{"formula": "Mo", "sg": "Fm-3m", "xc": "GGA-PBE", "remark": "doubtful: the cell is unstable against strain in DFT", "elastic stiffness c11 [GPa]": 114.0, "elastic stiffness c12 [GPa]": 308.8, "elastic stiffness c44 [GPa]": -13.97}
{"formula": "LiAg2Cd", "sg": "Fm-3m, cubic", "case": "on the lattice of MgAg2Cd", "xc": "MACE-MPA-0 (machine-learned potential)", "elastic stiffness c11 [GPa]": 41.63, "elastic stiffness c12 [GPa]": 42.40, "elastic stiffness c44 [GPa]": 30.05}
{"formula": "Au2NiAg", "sg": "F-43m, cubic", "xc": "GGA-PBEsol", "remark": "doubtful: the cell is unstable against strain in DFT", "elastic stiffness c11 [GPa]": 163.0, "elastic stiffness c12 [GPa]": 180.5, "elastic stiffness c44 [GPa]": 73.83}
{"formula": "WGeO4", "sg": "R-3m, rhombohedral", "xc": "PET-OMat-S (machine-learned potential)", "elastic stiffness c11 [GPa]": 29.82, "elastic stiffness c12 [GPa]": 36.89, "elastic stiffness c13 [GPa]": 0.23, "elastic stiffness c33 [GPa]": 22.60, "elastic stiffness c44 [GPa]": 5.64}
{"formula": "MnPdNiGe", "sg": "F-43m, cubic", "xc": "PET-OMat-S (machine-learned potential)", "elastic stiffness c11 [GPa]": 121.8, "elastic stiffness c12 [GPa]": 140.8, "elastic stiffness c44 [GPa]": 47.34}
{"formula": "cubic silver(I) oxide", "xc": "PET-OMat-S (machine-learned potential)", "elastic stiffness c11 [GPa]": 69.49, "elastic stiffness c12 [GPa]": 74.29, "elastic stiffness c44 [GPa]": 3.53}
{"formula": "B2 TaRu", "sg": "Pm-3m, cubic", "xc": "GGA-PBEsol", "remark": "doubtful: the cell is unstable against strain in DFT", "elastic stiffness c11 [GPa]": 140.2, "elastic stiffness c12 [GPa]": 337.4, "elastic stiffness c44 [GPa]": 90.60}
{"formula": "Ba2ZrVS6", "sg": "P-3m1", "xc": "SevenNet-l3i5 (machine-learned potential)", "elastic stiffness c11 [GPa]": 66.61, "elastic stiffness c12 [GPa]": 30.86, "elastic stiffness c13 [GPa]": 16.58, "elastic stiffness c33 [GPa]": 75.54, "elastic stiffness c44 [GPa]": -2.26}
{"formula": "In2NiAg", "sg": "F-43m, cubic", "xc": "PET-OMat-S (machine-learned potential)", "remark": "doubtful: the cell is unstable against strain in DFT", "elastic stiffness c11 [GPa]": 43.09, "elastic stiffness c12 [GPa]": 88.66, "elastic stiffness c44 [GPa]": 3.50}
{"formula": "SrZn2PAs", "sg": "P4mm, tetragonal", "xc": "PET-OMAD-S (machine-learned potential)", "elastic stiffness c11 [GPa]": 106.8, "elastic stiffness c12 [GPa]": 13.32, "elastic stiffness c13 [GPa]": 34.73, "elastic stiffness c33 [GPa]": 75.42, "elastic stiffness c44 [GPa]": -6.96}
{"formula": "NaBrF", "sg": "I4/mmm, tetragonal", "xc": "SevenNet-l3i5 (machine-learned potential)", "remark": "doubtful: the cell is unstable against strain in DFT", "elastic stiffness c11 [GPa]": 50.93, "elastic stiffness c12 [GPa]": 5.14, "elastic stiffness c13 [GPa]": 12.43, "elastic stiffness c33 [GPa]": 69.13, "elastic stiffness c44 [GPa]": -2.04}
{"formula": "Ca2CuS3", "sg": "P-6, hexagonal", "xc": "PET-OMat-S (machine-learned potential)", "elastic stiffness c11 [GPa]": 48.84, "elastic stiffness c12 [GPa]": 71.16, "elastic stiffness c13 [GPa]": 17.29, "elastic stiffness c33 [GPa]": 48.75, "elastic stiffness c44 [GPa]": -2.79}
{"formula": "MgCdSi", "sg": "I-4m2, tetragonal", "xc": "SevenNet-0 (machine-learned potential)", "elastic stiffness c11 [GPa]": 74.84, "elastic stiffness c12 [GPa]": 21.05, "elastic stiffness c13 [GPa]": 43.52, "elastic stiffness c33 [GPa]": 91.74, "elastic stiffness c44 [GPa]": -53.47}
{"formula": "PbSiS4", "sg": "P-4m2, tetragonal", "case": "on the lattice of GeSiS4", "xc": "LDA", "elastic stiffness c11 [GPa]": 188.1, "elastic stiffness c12 [GPa]": 13.87, "elastic stiffness c13 [GPa]": 32.22, "elastic stiffness c33 [GPa]": 63.92, "elastic stiffness c44 [GPa]": 16.29}
{"formula": "Au3Br2I", "sg": "I4/mmm, tetragonal", "xc": "MACE-MPA-0 (machine-learned potential)", "remark": "doubtful: it relaxed to a cell whose proportions differ from the given one's by over 8%", "elastic stiffness c11 [GPa]": 29.33, "elastic stiffness c12 [GPa]": 18.13, "elastic stiffness c13 [GPa]": 45.52, "elastic stiffness c33 [GPa]": 112.8, "elastic stiffness c44 [GPa]": 7.44}
{"formula": "LaGa6", "sg": "Pm-3m, cubic", "xc": "PET-MAD-S 1.6 (machine-learned potential)", "remark": "doubtful: the cell is unstable against strain in DFT", "elastic stiffness c11 [GPa]": 90.89, "elastic stiffness c12 [GPa]": 20.38, "elastic stiffness c44 [GPa]": -19.59}
{"formula": "TiCo2Al", "sg": "P4/mmm, tetragonal", "xc": "EAM (force field)", "elastic stiffness c11 [GPa]": 175.8, "elastic stiffness c12 [GPa]": 23.62, "elastic stiffness c13 [GPa]": 114.0, "elastic stiffness c33 [GPa]": 174.3, "elastic stiffness c44 [GPa]": 67.38}
{"formula": "PbSnAs2", "sg": "R3m, rhombohedral", "xc": "PET-OMat-S+D3(BJ) (machine-learned potential)", "elastic stiffness c11 [GPa]": 56.00, "elastic stiffness c12 [GPa]": 19.98, "elastic stiffness c13 [GPa]": 14.53, "elastic stiffness c33 [GPa]": 35.21, "elastic stiffness c44 [GPa]": -11.06}
{"formula": "KNbS3", "sg": "R3m", "xc": "SevenNet-l3i5+D3(BJ) (machine-learned potential)", "elastic stiffness c11 [GPa]": 81.52, "elastic stiffness c12 [GPa]": 48.12, "elastic stiffness c13 [GPa]": 46.16, "elastic stiffness c33 [GPa]": 91.14, "elastic stiffness c44 [GPa]": -3.17}
{"formula": "FeZn", "sg": "Pm-3m, cubic", "xc": "optB88-vdW", "remark": "doubtful: the cell is unstable against strain in DFT", "elastic stiffness c11 [GPa]": 86.90, "elastic stiffness c12 [GPa]": 182.5, "elastic stiffness c44 [GPa]": 124.9}
{"formula": "K6AuCuO2", "sg": "P-6m2, hexagonal", "xc": "MACE-MPA-0 (machine-learned potential)", "elastic stiffness c11 [GPa]": 17.33, "elastic stiffness c12 [GPa]": 6.77, "elastic stiffness c13 [GPa]": 1.68, "elastic stiffness c33 [GPa]": 26.03, "elastic stiffness c44 [GPa]": -1.58}
{"formula": "CuSbS2 (copper antimony disulfide)", "sg": "R3m, rhombohedral", "xc": "PET-OMat-S (machine-learned potential)", "elastic stiffness c11 [GPa]": 37.70, "elastic stiffness c12 [GPa]": 53.86, "elastic stiffness c13 [GPa]": 59.65, "elastic stiffness c33 [GPa]": 92.12, "elastic stiffness c44 [GPa]": -53.54}
{"formula": "Pb4SSe2Te", "sg": "P3m1, trigonal", "xc": "GGA-PBEsol", "elastic stiffness c11 [GPa]": 46.48, "elastic stiffness c12 [GPa]": 49.77, "elastic stiffness c13 [GPa]": 16.10, "elastic stiffness c33 [GPa]": 51.96, "elastic stiffness c44 [GPa]": 9.42}
{"formula": "TiTaC", "sg": "P3m1, trigonal", "xc": "r²SCAN", "remark": "doubtful: the cell is unstable against strain in DFT", "elastic stiffness c11 [GPa]": 427.5, "elastic stiffness c12 [GPa]": 109.5, "elastic stiffness c13 [GPa]": 89.01, "elastic stiffness c33 [GPa]": 414.0, "elastic stiffness c44 [GPa]": -89.48}